DFT results

We ran r2SCAN on a neutral H-site vacancy (site 1 of 2) in CaH4O6Se (C2/c) (24-atom host supercell) (remark: doubtful: two programs disagree under PBEsol) and found that its largest spin moment on one atom is 0.739 μB.

We ran r2SCAN on the (11-20) facet of wurtzite manganese telluride (film thickness 6.6 Å) (remark: not the ground state) and found that its largest spin moment on one atom is 4.471 μB.

When NaIn2BiI6 (R3) is calculated with HISS, the calculated widest gap near the Fermi level is 2.787 eV, the calculated gap between filled and empty levels is 2.787 eV, the shear modulus (Hill average) is 3.09 GPa, the Young's modulus (Hill average) is 8.55 GPa, the elastic constant C11 is 18.20 GPa and the elastic constant C12 is 13.75 GPa.

When the (1 0 0) facet of HfN5Zr5 (C2/m) (film thickness 4.8 Å) is calculated with HSE06, the calculated band gap is 0.00 eV.